DFT results

According to HSE06 hybrid DFT, N on Ge's site with added H near the interface of GeO2 on Ge(001) (4.0 Å into the Ge from interface 1) (remark: one site in one model; this method missed its lab check) has an isotropic hyperfine coupling constant A_iso of the 73Ge nucleus with the most spin density, charge state -1 of -190.2 MHz.